Simulation summary

Task: estimate the HSE06@PBE result for SnSiGeO₆ in P1 (ε_biax = +2.4% in the (010) plane).
Answer: calculated band-gap energy 4.9 eV

Q: What does PBEsol+DMFT give for FeCu4Ni4 in I4/mmm?
A: The largest screened d-shell local moment in the paramagnetic phase is 2.526 μ_B and the highest instantaneous on-site magnetic moment of the d electrons is 2.716 μ_B.

Q: What does SevenNet-0 (machine-learned potential) give for Rh3AgCu4 in Cm?
A: The bulk modulus K is 157 GPa.

Task: estimate the HSE result for TaSiGe in P3₁12 (ε_[0001] = -0.8%, uniaxial).
Answer: density of electronic states g(E) within roughly 0.2 eV on either side of the Fermi level 0.280 states/eV per atom, strain energy 1.384 meV atom⁻¹ and longitudinal stress in uniaxial tension (+) or compression (−) -3.764 GPa

Q: What does WC give for intermetallic Ti₂Rh₂GaAl in P6̄m2?
A: The density of electronic states g(E) within roughly 0.2 eV on either side of the Fermi level is 0.650 states/eV per atom.

Task: estimate the GGA-PBEsol result for YbH₄As₂ in I4₁/amd.
Answer: V/N 17 A^3/atom

Task: estimate the HSE result for intermetallic IrCo₄Ag in P3m1.
Answer: density of electronic states g(E) within roughly 0.2 eV on either side of the Fermi level 0.292 states/eV per atom, spin polarization ratio near the Fermi energy -1.41 % and largest local spin magnetic moment μ_spin 2.267 μ_B

Task: estimate the r2SCAN+D3(BJ)-ATM+SOC result for titanium hafnium molybdenum carbide (Ti₂HfMoC₄) in C2/m (ε_biax = -0.75% in the (001) plane).
Answer: density of electronic states g(E) within roughly 0.2 eV on either side of the Fermi level 0.320 states/eV per atom

Q: What does PET-OMat-S (machine-learned potential) give for intermetallic W₂Pt₄Ni₃ in C2/m?
A: The lowest optical phonon frequency at Γ (imaginary shown as negative) is 74.86 1/cm.

Q: What does r²SCAN give for SnGe4Se5 in C2/m (+1% uniaxial strain along [100], other dimensions held)?
A: The strain energy is 0.571 meV atom⁻¹ and the longitudinal stress in uniaxial tension (+) or compression (−) is 0.960 GPa.

Task: estimate the GGA-PBEsol result for CoNi2Sn4 in R-3m.
Answer: V/N 18 A^3/atom

Q: What does HSE give for mercury manganese telluride (HgMnTe₂) in P3m1 (remark: not the ground state; doubtful)?
A: The calculated band-gap energy is 0.7 eV.

Task: estimate the r²SCAN result for CdAu₂GeTe₄ in Fmm2.
Answer: V/N 32 A^3/atom

Task: estimate the r²SCAN result for Sn2Si4C5Ge in Pmm2.
Answer: density of electronic states g(E) within roughly 0.4 eV on either side of the Fermi level 0.056 states/eV per atom

Q: What does GGA-PBEsol give for Sc5P4S in I4/mmm?
A: The elastic stiffness coefficient c33 is 247.0 GPa, the elastic stiffness coefficient c44 is 53.97 GPa, the Poisson's ratio (Voigt–Reuss–Hill average) is 0.227, the polycrystalline longitudinal sound velocity is 7.505 km s⁻¹, the vt (polycrystal) is 4.462 km s⁻¹ and the Debye characteristic temperature from elastic data is 562.4 K.

Q: What does MACE-MPA-0 (machine-learned potential) give for cadmium tin sulfide (Cd₄SnS₅) in R3̄m?
A: The elastic stiffness coefficient c44 is 29.93 GPa, the Poisson's ratio (Voigt–Reuss–Hill average) is 0.326, the polycrystalline longitudinal sound velocity is 4.302 km s⁻¹, the vt (polycrystal) is 2.188 km s⁻¹ and the Debye characteristic temperature from elastic data is 262.0 K.

Q: What does vdW-DF3-opt2 give for intermetallic PtZn₇ in Fm3̄m?
A: The V/N is 14 A^3/atom.

Q: What does BEEF-vdW give for intermetallic Fe₂Rh₅Cu in I4/mmm?
A: The net magnetic moment μ is 0.0 μ_B/atom.

Q: What does HISS give for Zn₂Hg₃STe₄ in R3m?
A: The CBM effective mass is 0.07 m_e.

Task: estimate the HSE result for titanium(II) oxide in P6̄2m (ε_biax = -0.75% in the (0001) plane).
Answer: density of electronic states g(E) within roughly 0.2 eV on either side of the Fermi level 0.053 states/eV per atom, strain energy 1.783 meV atom⁻¹ and mean in-plane stress σ∥ (positive = tensile) -3.495 GPa

Task: estimate the HSE result for Pt₃SSe₃Te₂ in Cm (+2% (001) biaxial strain, out-of-plane dimension fixed).
Answer: density of electronic states g(E) within roughly 0.2 eV on either side of the Fermi level 0.219 states/eV per atom

Q: What does GGA-PBEsol give for Pb₄Po₃Te in Pm3̄m?
A: The lowest optical phonon frequency at Γ (imaginary shown as negative) is 11.26 1/cm.

Q: What does LDA give for hcp elemental magnesium (+3% (0001) biaxial strain, out-of-plane dimension fixed)?
A: The lowest optical phonon frequency at Γ (imaginary shown as negative) is 126.3 1/cm.

Q: What does SCAN+rVV10 give for A15 PdV₃?
A: The density of electronic states g(E) within roughly 0.2 eV on either side of the Fermi level is 1.442 states/eV per atom.

Task: estimate the SOGGA11 result for W5Cu in C2/m (remark: doubtful: it includes the strain energy of another functional's geometry).
Answer: E_form 0.4 eV per atom

Q: What does PET-OMat-S (machine-learned potential) give for tin silicide (Sn₂Si₅) in R3m?
A: The elastic stiffness coefficient c44 is 36.61 GPa, the Poisson's ratio (Voigt–Reuss–Hill average) is 0.239, the hardness (Vickers, empirical estimate) is 6.151 GPa, the polycrystalline longitudinal sound velocity is 5.697 km s⁻¹, the vt (polycrystal) is 3.335 km s⁻¹ and the Debye characteristic temperature from elastic data is 379.2 K.

Task: estimate the SevenNet-0 (machine-learned potential) result for La4GeTeSe2 in I4/mmm.
Answer: G_Hill 18.40 GPa, Hill-averaged Young's modulus 50.03 GPa, elastic stiffness coefficient c11 123.6 GPa, elastic stiffness coefficient c12 24.03 GPa, elastic stiffness coefficient c13 26.41 GPa and elastic stiffness coefficient c33 133.0 GPa

Q: What does GGA-PBEsol give for strontium gold phosphide (Sr₂AuP) in R3m (at the lattice parameters of Ba₂AuP)?
A: The CBM effective mass is 0.43 m_e.

Q: What does WC give for intermetallic Ir₂CoPt in P4mm (UUDD spin arrangement)?
A: The density of electronic states g(E) within roughly 0.4 eV on either side of the Fermi level is 1.253 states/eV per atom and the largest local spin magnetic moment μ_spin is 1.300 μ_B.

Task: estimate the HSE result for Na5NpO6 in C2/m.
Answer: calculated band-gap energy 3.3 eV

Q: What does r²SCAN give for PbHg2Te3 in P-3m1?
A: The E_form is -0.2 eV per atom.

In the lab, unstrained As (amorphous) shows a band gap of 1.18 eV (300 K).
Q: What does HSE06+D3(BJ) give for gray arsenic (ε_[112̄0] = +3%, uniaxial)?
A: The calculated band-gap energy is 0.0 eV.